Relaxed structures from a DFT study of interstitial H near the interface of Al2SiO5 on GaN(0001)

They can include metastable forms and reference structures, such as a clean host or a free molecule. Learned potentials proposed many of the starting structures, and made any amorphous part.

A periodic cell (Al30Ga75H5N75O76Si15, charge -1), relaxed in r2SCAN:
276
Lattice="11.4785 0 0 -0.4415 11.47 0 0.5053 -0.5656 23.5528" pbc="T T T"
N 0.547 1.666 0.008
N 10.343 7.843 0.019
N 1.09 10.155 0.024
N 3.651 0.936 0.057
N 2.737 3.987 0.114
N 8.117 5.537 0.076
N 9.435 10.86 0.09
N 7.231 8.594 0.227
Ga 8.484 0.678 0.55
Ga 7.615 3.715 0.533
Ga 5.932 9.865 0.538
Ga 5.45 1.478 0.56
Ga 10.715 2.982 0.583
Ga 4.545 4.533 0.625
Ga 1.445 5.308 0.627
Ga 9.911 6.019 0.583
Ga 6.762 6.849 0.648
Ga 3.736 7.567 0.57
Ga 0.626 8.361 0.625
Ga 8.946 9.058 0.649
Ga 2.9 10.563 0.605
Ga 2.293 2.201 0.692
Ga -0.274 11.387 0.678
N 8.507 0.678 2.522
N 5.43 1.458 2.527
N 7.633 3.735 2.515
N 3.66 7.572 2.55
N 2.328 2.202 2.62
N 10.724 2.98 2.554
N 4.537 4.51 2.584
N 1.457 5.308 2.579
N 9.86 6.044 2.554
N 6.753 6.782 2.623
N 0.604 8.341 2.566
N 9.01 9.104 2.623
N 5.862 9.909 2.563
N 2.799 10.627 2.566
N -0.3 11.389 2.609
Ga 7.196 8.606 3.129
Ga 6.746 0.187 3.199
Ga 3.675 0.934 3.209
Ga 0.558 1.707 3.229
Ga 8.949 2.466 3.16
Ga 5.87 3.241 3.175
Ga 2.775 4.007 3.197
Ga 11.168 4.768 3.189
Ga 8.084 5.52 3.178
Ga 4.983 6.296 3.196
Ga 1.918 7.076 3.222
Ga 10.309 7.824 3.208
Ga 4.125 9.356 3.193
Ga 1.039 10.124 3.217
Ga 9.398 10.887 3.208
N 8.951 2.475 5.126
N 5.856 3.244 5.139
N 11.168 4.765 5.146
N 8.077 5.528 5.145
N 7.182 8.606 5.13
N 6.743 0.197 5.161
N 3.652 0.944 5.171
N 0.562 1.707 5.185
N 2.764 4 5.159
N 4.963 6.302 5.154
N 1.893 7.074 5.173
N 10.3 7.835 5.167
N 4.092 9.359 5.162
N 1.014 10.131 5.173
N 9.396 10.904 5.164
Ga 6.737 6.819 5.742
Ga 11.599 -0.08 5.814
Ga 8.511 0.701 5.784
Ga 5.415 1.466 5.787
Ga 2.33 2.222 5.81
Ga 10.71 2.987 5.775
Ga 7.624 3.745 5.762
Ga 4.529 4.522 5.776
Ga 1.452 5.285 5.784
Ga 9.845 6.047 5.761
Ga 3.66 7.58 5.804
Ga 0.579 8.353 5.814
Ga 8.945 9.108 5.759
Ga 5.86 9.87 5.779
Ga 2.777 10.628 5.818
N 8.505 0.706 7.739
N 5.392 1.474 7.741
N 10.707 2.99 7.731
N 7.611 3.743 7.721
N 4.508 4.525 7.733
N 1.447 5.292 7.736
N 9.844 6.055 7.711
N 6.713 6.814 7.704
N 8.941 9.116 7.719
N 5.838 9.88 7.746
N 11.584 -0.08 7.782
N 2.317 2.222 7.788
N 3.647 7.576 7.756
N 0.582 8.374 7.774
N 2.76 10.629 7.787
Ga 6.729 0.205 8.346
Ga 11.165 4.774 8.341
Ga 8.057 5.551 8.282
Ga 10.278 7.853 8.334
Ga 7.175 8.593 8.342
Ga 3.648 0.934 8.411
Ga 0.532 1.71 8.387
Ga 8.946 2.486 8.37
Ga 5.829 3.263 8.356
Ga 2.755 4.027 8.4
Ga 4.956 6.297 8.391
Ga 1.889 7.07 8.4
Ga 4.081 9.343 8.423
Ga 9.36 10.887 8.398
Ga 1.001 10.154 8.464
N 8.065 5.567 10.209
N 6.712 0.233 10.285
N 8.946 2.506 10.339
N 5.809 3.285 10.307
N 11.166 4.775 10.288
N 1.873 7.07 10.342
N 10.289 7.86 10.269
N 7.165 8.582 10.283
N 3.639 0.923 10.387
N 0.504 1.71 10.352
N 2.727 4.033 10.379
N 4.937 6.278 10.358
N 4.072 9.314 10.383
N 9.311 10.895 10.366
N 0.981 10.193 10.478
Ga 7.596 3.817 10.828
Ga 9.833 6.079 10.781
Ga 5.403 1.485 10.923
Ga 2.288 2.221 10.879
Ga 6.72 6.803 10.87
Ga 0.554 8.353 10.936
Ga 5.854 9.882 10.885
Ga 11.48 -0.048 11.034
Ga 8.446 0.728 10.963
Ga 10.703 3.031 10.966
Ga 4.493 4.527 11.044
Ga 1.402 5.318 11.01
Ga 8.915 9.066 11
Ga 3.628 7.537 11.098
Ga 2.811 10.599 11.127
H 9.092 8.924 12.512
O 9.791 5.815 12.611
O 6.136 10.171 12.613
O 2.237 2.08 12.736
O 7.566 3.864 12.681
O 6.848 6.457 12.667
O 5.457 1.831 12.785
O 0.823 8.258 12.756
O 11.051 0.366 12.891
O 8.321 1.049 12.86
O 11.113 3.183 12.852
O 4.145 4.173 12.922
O 1.096 5.479 12.92
O 3.534 7.072 12.871
O 3.258 10.37 12.909
Al 7.109 2.281 13.392
Al 8.228 5.474 13.433
Al 0.598 1.784 13.483
Al 10.979 4.852 13.541
Al 3.861 2.238 13.596
Al 2.157 6.633 13.799
Al 9.484 0.136 13.912
Si 0.507 8.869 14.205
Si 6.422 10.037 14.155
Al 6.347 7.036 14.289
O 8.117 10.041 14.259
Si 2.816 10.795 14.392
O 9.228 4.422 14.535
Si 4.271 4.757 14.46
O 1.233 10.292 14.463
O 3.512 0.88 14.626
O 8.116 6.977 14.653
O 5.92 8.619 14.738
O 10.481 8.788 14.677
O 5.568 5.58 14.841
O 7.075 2.61 15.043
O 6.3 -0.237 15.052
O 0.848 1.677 15.135
O 4.062 3.251 15.14
O 2.965 5.537 15.134
O 1.305 7.65 15.066
Al 8.812 8.559 15.102
O 11.262 5.418 15.377
O 9.727 0.71 15.479
O 3.43 10.25 15.868
Si 9.832 4.725 15.977
Al 0.342 6.838 16.364
Al 0.992 0.768 16.55
Si 6.66 2.529 16.545
Al 5.464 -0.328 16.594
Al 3.541 2.414 16.748
O 5.307 1.585 16.845
O 10.15 3.354 16.767
O 8.577 8.98 16.759
O 1.797 3.543 16.938
O 9.274 5.878 16.896
Al 2.8 5.065 17.016
O 0.645 10.536 17.015
Al 9.607 1.321 17.055
O 2.649 0.945 17.245
O 6.576 3.975 17.254
O 7.834 1.742 17.42
O 11.116 8.039 17.373
O 1.499 6.192 17.503
O 6.376 10.275 17.525
Al 2.547 10.596 17.465
O 11.329 1.445 17.719
Al 0.253 3.181 17.654
O 3.988 3.883 17.781
O 3.854 6.645 17.807
O 6.629 6.801 17.808
Si 7.936 9.904 17.853
Si 0.212 9.349 18.06
O 9.291 -0.194 18.203
Al 8.141 5.989 18.185
O 4.119 10.763 18.226
O 1.872 9.034 18.338
Al 5.511 4.056 18.649
Si 5.265 6.911 18.637
Al 2.372 7.34 18.588
Al 7.445 1.703 19.192
O 11.247 3.919 19.164
H 8.754 7.043 19.25
Al 5.489 10.125 19.194
O 8.596 4.677 19.256
O 7.783 9.281 19.349
O 10.857 9.902 19.291
O 4.983 8.346 19.368
O 9.115 2.154 19.628
O 5.378 5.553 19.607
O 6.817 0.172 19.719
O 6.218 2.83 19.663
Si 9.743 3.709 19.744
Al 10.141 -0.399 19.833
O 2.104 6.945 20.201
Al 8.058 7.937 20.431
O 10.932 0.82 20.908
O 5.705 10.039 21.133
O 1.909 -0.399 21.234
O 8.875 -0.294 21.159
O 6.606 7.4 21.219
O 1.482 2.617 21.292
O 10.115 3.502 21.34
O 11.297 5.913 21.289
O 9.491 7.973 21.348
O 3.14 9.111 21.348
Si 7.237 -0.178 21.418
O 4.577 2.611 21.413
O 2.327 4.802 21.386
O 7.401 1.636 21.478
Al 9.446 1.713 21.536
O 6.759 4.376 21.538
O 4.246 6.731 21.525
O 0.502 8.542 21.451
Al 4.815 8.516 21.535
Si 6.193 2.868 21.579
Al 0.384 4.231 21.556
Al 5.833 5.85 21.578
Si 2.658 6.386 21.586
Al 1.005 0.985 21.674
Al 3.049 3.261 21.829
Si 10.896 7.375 21.807
Si 1.699 9.588 21.8
H 4.111 0.376 22.589
H 8.575 4.968 22.609
H 9.911 10.246 22.625
N 7.234 -0.343 23.304
N 9.471 1.861 23.444
N 2.394 6.549 23.374
N 6.314 2.692 23.472
N 11.726 4.181 23.498
N 5.539 5.713 23.547
N 4.709 8.748 23.5

A periodic cell (Al30Ga75H5N75O76Si15, charge -1), relaxed in r2SCAN:
276
Lattice="11.4785 0 0 -0.4415 11.47 0 0.5053 -0.5656 23.5528" pbc="T T T"
N 3.599 0.938 0.03
N 1.006 10.137 0.042
N 0.497 1.66 0.074
N 2.721 3.968 0.101
N 8.099 5.552 0.084
N 10.303 7.845 0.081
N 7.236 8.612 0.05
N 9.4 10.872 0.107
Ga 8.458 0.71 0.508
Ga 5.399 1.51 0.489
Ga 3.654 7.56 0.524
Ga 5.856 9.854 0.55
Ga 7.595 3.732 0.551
Ga 4.532 4.528 0.586
Ga 1.441 5.302 0.638
Ga 9.896 6.005 0.615
Ga 6.713 6.834 0.621
Ga 2.832 10.564 0.582
Ga 2.263 2.2 0.698
Ga 10.713 2.996 0.665
Ga 0.599 8.336 0.663
Ga 8.94 9.077 0.717
Ga -0.317 11.378 0.726
N 8.476 0.688 2.496
N 5.402 1.455 2.483
N 7.61 3.742 2.526
N 3.623 7.571 2.535
N 5.852 9.887 2.532
N 2.303 2.197 2.625
N 10.703 2.98 2.61
N 4.521 4.504 2.562
N 1.438 5.299 2.593
N 9.837 6.038 2.578
N 6.734 6.811 2.587
N 0.572 8.336 2.599
N 8.954 9.1 2.643
N 2.764 10.625 2.554
N -0.336 11.381 2.647
Ga 6.717 0.191 3.171
Ga 3.655 0.929 3.197
Ga 8.918 2.468 3.178
Ga 5.843 3.233 3.166
Ga 2.763 4.002 3.2
Ga 11.153 4.769 3.223
Ga 8.055 5.528 3.183
Ga 4.954 6.297 3.166
Ga 1.895 7.068 3.236
Ga 10.281 7.817 3.231
Ga 7.16 8.598 3.199
Ga 4.087 9.347 3.174
Ga 1.014 10.118 3.239
Ga 9.356 10.898 3.225
Ga 0.54 1.701 3.258
N 6.719 0.186 5.137
N 8.926 2.465 5.139
N 5.836 3.233 5.132
N 8.051 5.525 5.145
N 4.947 6.294 5.131
N 4.072 9.354 5.146
N 3.633 0.934 5.161
N 0.541 1.698 5.205
N 2.746 3.992 5.163
N 11.145 4.761 5.171
N 1.87 7.065 5.186
N 10.271 7.829 5.18
N 7.157 8.596 5.158
N 0.99 10.122 5.189
N 9.366 10.895 5.174
Ga 11.575 -0.089 5.831
Ga 8.48 0.692 5.796
Ga 5.393 1.457 5.784
Ga 2.313 2.212 5.815
Ga 10.687 2.979 5.795
Ga 7.6 3.739 5.771
Ga 4.513 4.515 5.775
Ga 1.433 5.274 5.801
Ga 9.817 6.039 5.784
Ga 6.709 6.799 5.763
Ga 3.646 7.569 5.797
Ga 0.554 8.344 5.832
Ga 8.927 9.101 5.787
Ga 5.83 9.869 5.788
Ga 2.756 10.621 5.82
N 8.483 0.69 7.748
N 5.375 1.461 7.736
N 10.687 2.977 7.748
N 7.596 3.733 7.727
N 4.498 4.516 7.731
N 1.428 5.277 7.75
N 9.822 6.04 7.729
N 6.698 6.79 7.713
N 3.638 7.561 7.745
N 8.929 9.099 7.736
N 5.821 9.867 7.745
N 11.562 -0.094 7.794
N 2.298 2.206 7.785
N 0.555 8.359 7.789
N 2.738 10.617 7.785
Ga 8.042 5.533 8.321
Ga 7.159 8.57 8.344
Ga 6.707 0.193 8.357
Ga 3.63 0.923 8.413
Ga 0.515 1.696 8.399
Ga 8.925 2.472 8.387
Ga 5.816 3.25 8.366
Ga 2.747 4.007 8.394
Ga 11.143 4.762 8.366
Ga 4.942 6.285 8.412
Ga 1.879 7.063 8.395
Ga 10.257 7.829 8.375
Ga 4.059 9.328 8.418
Ga 9.341 10.871 8.419
Ga 0.981 10.14 8.479
N 8.057 5.541 10.25
N 6.687 0.215 10.294
N 5.802 3.266 10.311
N 11.153 4.756 10.318
N 1.873 7.065 10.327
N 10.267 7.821 10.313
N 7.152 8.55 10.264
N 3.617 0.916 10.382
N 0.488 1.689 10.362
N 8.929 2.484 10.352
N 2.731 4.007 10.36
N 4.931 6.267 10.379
N 4.049 9.299 10.367
N 9.297 10.871 10.383
N 0.964 10.173 10.495
Ga 5.378 1.472 10.934
Ga 2.269 2.208 10.894
Ga 7.582 3.791 10.876
Ga 9.813 6.043 10.866
Ga 6.715 6.788 10.916
Ga 5.833 9.852 10.854
Ga 8.426 0.701 10.976
Ga 10.685 3 10.98
Ga 4.488 4.509 11.048
Ga 1.425 5.306 10.956
Ga 0.543 8.327 10.952
Ga 8.88 9.045 11.027
Ga 11.463 -0.067 11.062
Ga 3.617 7.533 11.117
Ga 2.803 10.59 11.122
H 9.038 8.901 12.538
O 6.234 9.968 12.564
O 7.547 3.819 12.723
O 9.789 5.675 12.712
O 6.888 6.464 12.713
O 5.422 1.813 12.789
O 2.207 2.092 12.752
O 1.2 5.442 12.849
O 0.792 8.168 12.76
O 11.045 0.355 12.918
O 8.3 1.018 12.851
O 11.09 3.139 12.878
O 4.15 4.173 12.908
O 3.517 7.131 12.896
O 3.352 10.436 12.876
Al 7.08 2.227 13.424
Al 0.589 1.754 13.532
Al 11.152 4.818 13.464
Al 8.195 5.429 13.542
Al 3.838 2.223 13.618
Al 2.15 6.629 13.821
Al 9.463 0.144 13.94
Si 6.392 10.025 14.129
Si 0.481 8.806 14.21
Al 6.373 7.068 14.339
O 8.077 10.09 14.306
Si 4.296 4.755 14.444
O 1.313 10.181 14.381
Si 2.853 10.774 14.367
O 3.402 0.877 14.635
O 10.444 8.922 14.618
O 8.133 7.041 14.714
O 5.589 5.585 14.818
O 5.903 8.639 14.8
O 6.166 -0.197 14.851
O 8.817 4.442 14.864
O 7.103 2.425 15.086
O 4.089 3.25 15.133
O 2.984 5.525 15.1
O 1.129 7.514 15.069
Al 8.813 8.632 15.128
O 0.78 1.691 15.203
O 11.288 5.158 15.231
O 9.701 0.796 15.479
O 3.495 10.261 15.833
Si 9.868 4.669 15.989
Al 5.526 -0.255 16.502
Al 0.137 6.709 16.472
Al 1.111 0.771 16.569
Si 6.657 2.516 16.578
O 5.289 1.587 16.819
Al 3.594 2.435 16.785
O 10.192 3.292 16.825
O 8.652 9.044 16.787
O 1.857 3.503 16.9
O 9.82 5.992 16.938
O 0.8 10.537 16.869
Al 9.503 1.438 17.027
Al 2.849 5.071 16.986
O 6.525 3.984 17.173
O 2.725 0.958 17.317
O 6.529 10.619 17.316
O 1.531 6.185 17.437
O 11.215 8.13 17.372
Al 2.697 10.601 17.443
O 7.799 1.789 17.535
Al 0.341 3.185 17.657
O 3.955 6.571 17.658
O 4 3.88 17.823
O 6.796 6.778 17.822
Si 7.937 9.988 17.837
O 11.425 1.377 17.884
Si 0.386 9.41 17.981
O 9.367 -0.122 18.183
Al 8.534 6.483 18.244
O 4.279 10.745 18.181
O 2.025 9.059 18.261
Si 5.366 6.889 18.538
Al 2.506 7.347 18.472
Al 5.569 4.101 18.618
H 9.227 7.625 19.01
O 11.412 4.037 19.115
O 7.325 9.272 19.13
Al 5.642 9.967 19.086
Al 10.752 0.216 19.248
O 8.781 4.948 19.161
O 4.844 8.267 19.246
O 11.173 10.201 19.175
Al 7.614 1.778 19.39
O 9.349 2.337 19.416
O 6.276 2.873 19.648
Si 9.869 3.911 19.619
O 5.381 5.589 19.584
O 7.18 0.195 20.035
O 2.085 6.923 20.051
O 10.744 0.852 20.965
O 5.407 10.03 21.021
O 1.785 -0.389 21.293
O 1.478 2.554 21.326
O 10.212 3.728 21.259
O 2.346 4.733 21.345
O 6.354 7.526 21.34
O 7.764 2.128 21.351
O 4.668 2.686 21.408
O 9.367 7.279 21.378
O 2.929 9.011 21.369
Si 6.307 2.996 21.507
O 6.741 4.542 21.534
Al 5.686 5.904 21.515
O 0.262 6.002 21.473
Si 2.454 6.364 21.505
O 4.073 6.695 21.525
Al 4.634 8.467 21.464
O 0.234 8.633 21.454
O 8.132 9.915 21.504
Si 6.795 10.803 21.452
Al 9.508 2.086 21.59
Al 0.503 4.223 21.594
Al 7.93 8.181 21.673
Al 0.889 0.976 21.768
Al 3.096 3.217 21.803
Si 1.527 9.574 21.814
Si 10.872 7.3 21.868
H 4.057 0.367 22.561
H 8.553 5.005 22.615
H 9.885 10.239 22.639
N 7.177 -0.319 23.26
N 6.34 2.709 23.426
N 2.327 6.528 23.381
N 9.495 1.919 23.474
N 11.715 4.162 23.532
N 5.486 5.731 23.547
N 4.642 8.76 23.479

A periodic cell (Al30Ga75H5N75O76Si15, charge +1), relaxed in HSE06:
276
Lattice="11.4785 0 0 -0.4415 11.47 0 0.5053 -0.5656 23.5528" pbc="T T T"
N 3.597 0.943 0.022
N 0.996 10.149 0.044
N 0.484 1.669 0.075
N 2.704 3.975 0.107
N 8.079 5.55 0.082
N 10.266 7.849 0.065
N 7.227 8.59 0.097
N 9.382 10.866 0.086
Ga 8.458 0.71 0.514
Ga 5.403 1.503 0.466
Ga 3.636 7.566 0.544
Ga 7.584 3.732 0.569
Ga 4.517 4.521 0.586
Ga 1.425 5.306 0.647
Ga 9.875 6.004 0.626
Ga 5.843 9.854 0.574
Ga 2.819 10.578 0.599
Ga 2.257 2.203 0.703
Ga 10.711 3.004 0.685
Ga 6.689 6.803 0.66
Ga 0.575 8.346 0.663
Ga 8.937 9.085 0.748
Ga -0.332 11.388 0.728
N 8.473 0.686 2.488
N 5.406 1.451 2.459
N 7.605 3.742 2.529
N 3.617 7.574 2.533
N 5.847 9.886 2.531
N 2.3 2.197 2.622
N 10.7 2.983 2.616
N 4.517 4.502 2.554
N 1.431 5.302 2.59
N 9.828 6.041 2.578
N 6.724 6.807 2.601
N 0.559 8.339 2.59
N 2.76 10.625 2.554
N -0.345 11.383 2.641
N 8.947 9.102 2.652
Ga 6.715 0.194 3.172
Ga 3.656 0.932 3.195
Ga 8.916 2.467 3.183
Ga 5.837 3.229 3.165
Ga 2.757 4.003 3.199
Ga 11.148 4.773 3.229
Ga 8.05 5.525 3.199
Ga 4.943 6.292 3.179
Ga 1.885 7.071 3.236
Ga 10.275 7.817 3.243
Ga 7.154 8.596 3.213
Ga 4.081 9.348 3.184
Ga 1.006 10.121 3.24
Ga 9.353 10.9 3.237
Ga 0.538 1.702 3.262
N 6.723 0.185 5.13
N 8.928 2.464 5.137
N 5.837 3.23 5.124
N 4.947 6.292 5.134
N 4.075 9.354 5.143
N 3.639 0.933 5.153
N 0.543 1.697 5.202
N 2.747 3.992 5.155
N 11.147 4.762 5.17
N 8.051 5.526 5.151
N 1.871 7.066 5.178
N 10.268 7.83 5.183
N 7.158 8.596 5.16
N 0.991 10.123 5.184
N 9.366 10.893 5.177
Ga 11.575 -0.087 5.83
Ga 8.483 0.692 5.798
Ga 5.399 1.455 5.78
Ga 2.317 2.211 5.808
Ga 10.691 2.978 5.793
Ga 7.601 3.736 5.768
Ga 4.513 4.51 5.771
Ga 1.437 5.274 5.796
Ga 9.82 6.039 5.784
Ga 6.709 6.803 5.77
Ga 3.645 7.57 5.793
Ga 0.556 8.343 5.825
Ga 8.925 9.101 5.798
Ga 5.834 9.871 5.788
Ga 2.759 10.622 5.815
N 8.494 0.69 7.746
N 5.39 1.458 7.728
N 10.699 2.975 7.745
N 7.604 3.732 7.721
N 4.503 4.509 7.725
N 1.439 5.274 7.744
N 9.831 6.039 7.724
N 6.704 6.8 7.721
N 3.645 7.562 7.737
N 5.831 9.871 7.74
N 11.565 -0.091 7.791
N 2.307 2.203 7.777
N 0.563 8.354 7.776
N 8.927 9.097 7.751
N 2.747 10.614 7.78
Ga 8.05 5.534 8.303
Ga 6.72 0.191 8.355
Ga 3.645 0.924 8.393
Ga 0.529 1.695 8.393
Ga 8.937 2.472 8.376
Ga 5.825 3.247 8.353
Ga 2.752 4 8.389
Ga 11.154 4.761 8.352
Ga 4.944 6.28 8.393
Ga 1.889 7.06 8.381
Ga 10.268 7.827 8.361
Ga 7.153 8.583 8.366
Ga 4.078 9.326 8.409
Ga 0.982 10.135 8.45
Ga 9.347 10.872 8.418
N 8.072 5.546 10.229
N 6.719 0.217 10.288
N 8.953 2.489 10.343
N 5.818 3.263 10.3
N 11.168 4.756 10.304
N 1.892 7.059 10.316
N 10.292 7.816 10.302
N 7.14 8.57 10.31
N 3.648 0.912 10.364
N 0.514 1.688 10.369
N 2.735 3.991 10.364
N 4.936 6.255 10.354
N 4.08 9.296 10.357
N 9.306 10.868 10.393
N 0.958 10.164 10.459
Ga 7.599 3.794 10.843
Ga 9.828 6.039 10.838
Ga 5.412 1.468 10.92
Ga 2.301 2.188 10.896
Ga 1.435 5.302 10.943
Ga 6.716 6.775 10.88
Ga 0.569 8.32 10.928
Ga 5.842 9.881 10.922
Ga 11.476 -0.067 11.039
Ga 8.447 0.717 10.975
Ga 10.709 3.006 10.964
Ga 4.497 4.5 11.023
Ga 8.906 9.031 10.999
Ga 2.795 10.581 11.024
Ga 3.638 7.527 11.092
H 9.026 8.784 12.509
O 7.578 3.832 12.693
O 9.803 5.684 12.687
O 6.853 6.404 12.668
O 5.977 10.29 12.659
O 5.481 1.823 12.782
O 2.281 1.964 12.774
O 1.192 5.473 12.843
O 0.889 8.175 12.756
O 3.17 10.354 12.802
O 11.051 0.375 12.906
O 8.342 1.069 12.863
O 11.152 3.16 12.873
O 4.14 4.137 12.887
O 3.556 7.102 12.876
Al 7.125 2.276 13.412
Al 0.616 1.752 13.493
Al 11.153 4.841 13.46
Al 8.206 5.425 13.49
Al 3.902 2.198 13.6
Al 2.136 6.698 13.762
Al 9.491 0.18 13.934
O 8.104 10.095 14.141
Si 0.467 8.823 14.171
Si 6.416 10.047 14.153
Al 6.325 7 14.266
Si 2.74 10.716 14.27
Si 4.224 4.749 14.406
O 1.157 10.287 14.351
O 10.428 8.809 14.541
O 3.759 0.736 14.643
O 8.095 6.977 14.646
O 5.956 8.602 14.671
O 8.845 4.431 14.811
O 5.524 5.554 14.815
Al 8.765 8.586 14.924
O 7.069 2.416 15.088
O 3.977 3.242 15.102
O 2.931 5.54 15.073
O 1.167 7.596 15.077
O 6.406 -0.319 15.213
O 0.889 1.677 15.154
O 11.254 5.257 15.247
O 9.779 0.749 15.518
O 3.33 10.121 15.714
Si 9.835 4.715 15.974
Al 5.044 0.005 16.166
Al 0.158 6.758 16.418
Al 1.033 0.738 16.527
Si 6.656 2.486 16.592
O 8.604 9.068 16.55
O 5.204 1.695 16.805
Al 3.49 2.514 16.78
O 10.183 3.324 16.777
O 1.841 3.509 16.923
Al 2.829 5.113 16.937
O 9.707 6.041 16.924
O 0.734 10.504 16.888
Al 9.477 1.419 17.046
O 2.709 0.913 17.175
O 6.621 3.939 17.247
Al 2.596 10.521 17.334
O 1.509 6.203 17.424
O 11.177 8.096 17.44
O 7.734 1.612 17.518
Al 0.3 3.203 17.639
O 3.923 6.592 17.638
O 4 3.943 17.767
O 11.396 1.372 17.87
O 6.763 6.845 17.87
O 4.256 10.772 17.917
Si 0.377 9.377 18.018
Si 8.283 9.669 17.952
O 9.454 -0.304 18.234
Al 8.476 6.545 18.176
O 2.017 9.038 18.245
O 6.762 9.826 18.257
Si 5.305 6.88 18.542
Al 2.48 7.32 18.492
Al 5.548 4.09 18.614
O 8.834 8.276 18.853
O 11.395 4.098 19.062
Al 5.291 9.94 19.071
O 9.293 2.489 19.232
O 11.215 10.172 19.232
Al 10.805 0.202 19.263
O 8.895 5.222 19.275
O 4.74 8.24 19.264
Al 7.619 1.827 19.407
Si 9.868 4.006 19.596
O 5.339 5.587 19.565
O 6.234 2.861 19.65
H 9.245 8.271 19.741
O 7.307 0.276 20.135
O 2.05 6.948 20.079
O 10.722 0.915 20.927
O 5.358 10.065 20.925
O 10.223 3.729 21.216
O 1.738 -0.368 21.295
O 7.814 2.286 21.315
O 1.469 2.578 21.326
O 9.392 7.427 21.258
O 6.326 7.537 21.327
O 8.028 9.774 21.311
O 4.659 2.762 21.412
O 2.319 4.754 21.354
O 2.928 9.08 21.352
Si 6.783 10.782 21.417
Si 6.304 3.043 21.508
O 6.724 4.592 21.511
Al 5.643 5.919 21.547
O 11.68 6.002 21.461
Si 2.438 6.377 21.525
O 4.048 6.722 21.526
Al 4.603 8.491 21.515
O 0.252 8.637 21.463
Al 9.511 2.131 21.64
Al 0.492 4.237 21.616
Al 0.87 1.01 21.779
Al 3.08 3.244 21.817
Al 7.884 8.116 21.805
Si 1.52 9.604 21.828
Si 10.873 7.321 21.873
H 4.038 0.367 22.557
H 8.508 4.985 22.617
H 9.894 10.22 22.622
N 7.191 -0.355 23.213
N 6.34 2.71 23.404
N 2.304 6.542 23.377
N 9.49 1.922 23.492
N 11.696 4.171 23.535
N 5.464 5.736 23.547
N 4.633 8.772 23.477
